First-principles data

| Compound | Symmetry | Method | Remark | ΔH_mix relative to K2SO3 (P-3m1) and K2SeO3 (P-3m1) [meV/atom] |
|---|---|---|---|---|
| K4SeSO6 | P3m1 | r2SCAN+D3(BJ) | doubtful: the cell and its end members may not have kept one structure | 1.191 |